Calculated properties

Q: What does HSE06+D3 give for moissanite-6H (SiC)?
A: The energy of formation is -0.35 eV/atom.
In experiments on SiC (P63mc), the formation enthalpy is -65.2 kJ/mol (6H, 298 K).

Task: estimate the r2SCAN+rVV10 result for InAl2SbAs2 (Cmc2_1, no. 36).
Answer: energy of formation -0.41 eV/atom

Task: estimate the DFT (r2SCAN) result for Fe2Sb (P4/nmm).
Answer: energy of formation 0.04 eV/atom

Task: estimate the DFT (r2SCAN) result for NbV5Ni4Si2 (Imma, no. 74).
Answer: energy of formation -0.38 eV/atom

Task: estimate the HSEsol result for NaBa4Lu3H6O6 (P2_1/c, no. 14).
Answer: energy of formation -2.06 eV/atom

Task: estimate the DFT (r2SCAN) result for W2NiPt3 (Cm, no. 8).
Answer: energy of formation -0.28 eV/atom

Task: estimate the DFT (r2SCAN) result for HfZr2Ag2N2 (R-3m, no. 166).
Answer: energy of formation -1.05 eV/atom

Task: estimate the r2SCAN+rVV10 result for Rb3NbTeS3 (Pnma, no. 62).
Answer: energy of formation -1.35 eV/atom

Task: estimate the DFT (r2SCAN) result for Sc8InSe6S6 (Pm, no. 6).
Answer: energy of formation -1.95 eV/atom

Q: What does DFT (r2SCAN) give for Ni2PdGe3 (Cmmm, no. 65)?
A: The energy of formation is -0.21 eV/atom.

Q: What does r2SCAN+rVV10 give for RbCuSe (Pnma)?
A: The energy of formation is -0.79 eV/atom.

Task: estimate the r2SCAN+rVV10 result for Ta2HgC (P63/mmc).
Answer: energy of formation -0.43 eV/atom

Q: What does DFT (PBEsol) give for PtAlSi (F-43m, no. 216)?
A: The energy of formation is -0.76 eV/atom.

Q: What does r2SCAN+rVV10 give for Li2MgGeTe4 (I-42m)?
A: The energy of formation is -0.69 eV/atom.

Task: estimate the DFT (r2SCAN) result for Ti9C8As2 (P-3m1, no. 164).
Answer: energy of formation -0.91 eV/atom

Q: What does r2SCAN+rVV10 give for CuAlSn2P4 (I-4)?
A: The energy of formation is -0.27 eV/atom.

Q: What does DFT (r2SCAN) give for Fe5Co6Al (Immm, no. 71)?
A: The energy of formation is -0.28 eV/atom.

Q: What does DFT (r2SCAN) give for Cu15Se8 (P2_1, no. 4)?
A: The energy of formation is -0.10 eV/atom.

Task: estimate the DFT (r2SCAN) result for Mn2AuTe6 (P2_1/c, no. 14).
Answer: energy of formation -0.25 eV/atom

Task: estimate the DFT (r2SCAN) result for LaBi10AuTa4O28 (P1).
Answer: energy of formation -1.97 eV/atom

Task: estimate the DFT (r2SCAN) result for Sr2OsO6 (P4_2/mnm, no. 136).
Answer: energy of formation -2.01 eV/atom

Q: What does DFT (r2SCAN) give for Ba15Sc16Ir4O45 (C2/m, no. 12)?
A: The energy of formation is -3.14 eV/atom.

Task: estimate the r2SCAN+rVV10 result for Ca4TlN (Cmcm, no. 63).
Answer: energy of formation -0.70 eV/atom

Task: estimate the DFT (r2SCAN) result for LaSiO3 (P2_1/c, no. 14).
Answer: energy of formation -3.16 eV/atom